Simulation summary

| Formula | Space group | Case | Method | Result |
|---|---|---|---|---|
| Rb6SiH3I5 | P3m1 | - | r²SCAN+rVV10 | ΔH<sub>f</sub> -1.20 eV atom⁻¹ |
| Ni-Cu-Al compound NiCu<sub>11</sub>Al<sub>8</sub> | R-3m, rhombohedral | - | DFT (r2SCAN) | bulk elastic modulus 145 GPa |
| MoTeO6 | R-3 | - | hybrid DFT (HSE06) | theoretical band gap 2.96 eV |
| ScNb<sub>4</sub>C<sub>4</sub>N | I4/mmm, tetragonal | spin-orbit: if heavy | DFT (r2SCAN) | logarithmic moment ω<sub>log</sub> of the Eliashberg spectral function at the r2SCAN level, after any spin-orbit correction 26.7 meV; defect-free London length λ<sub>L</sub> calculated with r2SCAN, including the spin-orbit correction if any 44 nm; clean-limit coherence length (r2SCAN, with any SOC correction) 35 nm; relative spread of the superconducting gap over the Fermi surface (r2SCAN, with any SOC correction) 44 %; λ × mean-squared phonon energy from r2SCAN (SOC correction included, if any) 1375 meV² |
| magnesium osmium silicide Mg<sub>2</sub>Os<sub>4</sub>Si<sub>5</sub> | Ibam, orthorhombic | - | r²SCAN, from the Fermi surface | average plasma frequency ω<sub>p</sub> 0.55 eV |
| ZnSc<sub>4</sub>Ge<sub>3</sub>O<sub>4</sub> | P-4m2, tetragonal | - | DFT (PBEsol) | total magnetic moment per atom 0.00 μB per atom |
| strontium beryllium oxide SrBe<sub>3</sub>O<sub>4</sub> | P-62c, hexagonal | - | hybrid DFT (HSE06) | theoretical band gap 5.73 eV |
| La3TaO7 | Pnma | temperature: 300 | DFT (r2SCAN) | maximum directional lattice thermal conductivity at 300 K from the Boltzmann transport equation with r2SCAN 2.45 W m⁻¹ K⁻¹; average LTC at 300 K excluding isotope scattering, from r2SCAN Boltzmann transport calculations 1.86 W m⁻¹ K⁻¹; four-phonon scattering fraction for heat-carrying modes at 300 K from the Boltzmann transport equation with r2SCAN 19.3 %; phonon mean free path at 50% cumulative lattice thermal conductivity at 300 K (BTE, r2SCAN) 6.0 nm; BTE-calculated LTC along the a axis at 300 K using r2SCAN 2.45 W m⁻¹ K⁻¹; b-axis κ<sub>l</sub> at T = 300 K obtained by solving the BTE with the r²SCAN functional 1.67 W m⁻¹ K⁻¹ |
| strontium iridium oxide Sr<sub>4</sub>Ir<sub>6</sub>O<sub>19</sub> | I23, cubic | wavelength: 633, thickness: 10 | DFT (r2SCAN) | ⟨ε<sub>2</sub>^inter⟩ (λ = 800–2500 nm) 21.9 |
| TiGe<sub>3</sub>O<sub>8</sub> | Cmmm, orthorhombic | temperature: 300 | Boltzmann equation in r²SCAN | lattice thermal conductivity (κ<sub>xx</sub> + κ<sub>yy</sub> + κ<sub>zz</sub>)/3 at 300 K (r2SCAN, BTE) 23.63 W m⁻¹ K⁻¹; smallest principal value of the lattice thermal conductivity tensor at 300 K calculated with the r²SCAN functional 20.7 W m⁻¹ K⁻¹; ratio of maximum to minimum directional lattice thermal conductivity at 300 K from the Boltzmann transport equation with the r2SCAN functional 1.41; mean ratio of phonon line width to phonon frequency at 300 K (DFT-BTE, r2SCAN) 1.41 %; fractional contribution of intermode tunnelling to κ<sub>ph</sub> at T = 300 K from the phonon Boltzmann equation in r2SCAN 2.67 % |
| Ni-Be-Zn compound Ni<sub>6</sub>Be<sub>5</sub>Zn<sub>3</sub> | P4/mmm, tetragonal | - | phonons alone in PBEsol, at 300 K | electron mean free path at 300 K 17.8 nm |
| zirconium ruthenium boride Zr<sub>2</sub>Ru<sub>6</sub>B | Fm-3m, cubic | (100) face | DFT (PBEsol) | γ<sub>surf</sub> 2.81 J m-2 |
| tantalum vanadium oxide Ta<sub>2</sub>V<sub>4</sub>O<sub>9</sub> | P-3c1, trigonal | - | r²SCAN+U | theoretical Kane energy at the minimum direct band gap 0.00 eV; theoretical optical absorption edge minus bandgap 0.05 eV; optical anisotropy Δn (589 nm) 0.072; index of refraction at 589 nm 3.06 |
| zinc indium hafnium nitride ZnIn<sub>2</sub>HfN<sub>4</sub> | Pmn2<sub>1</sub>, orthorhombic | - | a fit to the RPA's screening (on r²SCAN's bands) | inverse range of the dielectric screening 1.37 Å⁻¹ |
| Cs<sub>3</sub>AsTe<sub>3</sub> | P2<sub>1</sub>3, cubic | - | r²SCAN+rVV10 | shear modulus G 4 GPa; Young's modulus E 11 GPa |
| tantalum diarsenide(20-1) | C2/m, monoclinic | - | r²SCAN+rVV10 | γ<sub>surf</sub> 1.43 J m-2 |
| barium rhenium osmium boride BaReOsB<sub>2</sub> | I-4m2, tetragonal | - | DFT (r2SCAN) | ΔH<sub>f</sub> -0.19 eV atom⁻¹ |
| scandium iridium boride ScIr<sub>3</sub>B | Pm-3m, cubic | - | DFT (r2SCAN) | plasma frequency anisotropy ω<sub>p</sub>,mid/ω<sub>p</sub>,max along the principal axes 1; integrated solar absorptance A<sub>sol</sub> of an optically flat surface 51 %; daylight transmittance at a film thickness of 10 nm 24 %; plasmonic figure of merit −ε′/ε″ at 633 nm 0.00; reflectance R at λ = 633 nm 41 %; variation of reflectance R with polarisation at 633 nm 0 points |
| Al3Ge | Pmma | - | DFT (r2SCAN) | total magnetic moment per atom 0.00 μB per atom |
| Ba<sub>4</sub>Zr<sub>3</sub>TeO<sub>12</sub> | Im-3m, cubic | - | r²SCAN with independent particles and HSE06's gap | Abbe number V<sub>d</sub> 17.2; variation of the optical absorption onset with polarisation 0.00 eV; ε<sub>∞</sub> (IPA) 4.69; photovoltaic efficiency limit for an absorber thickness of 500 nm 2.3 %; α at λ = 589 nm 0.00 per μm |
| lithium silver telluride Li<sub>4</sub>Ag<sub>2</sub>Te<sub>3</sub> | P-3m1, trigonal | (01-11) face | r²SCAN+D4 | γ<sub>surf</sub> 0.30 J m-2 |
| CdI2-type nickel(IV) oxide | - | - | r²SCAN+U+rVV10, without spin-orbit coupling, at 300 K | conduction-band density of states effective mass 2.95 m_0; hole DOS mass 11.66 m_0 |
| Cs<sub>2</sub>HgZn<sub>2</sub>SiTe<sub>6</sub> | C2/c, monoclinic | - | r²SCAN+rVV10 | bulk elastic modulus 24 GPa |
| orthorhombic Ni<sub>3</sub>Sb | - | - | DFT (PBEsol) | theoretical band gap 0.00 eV |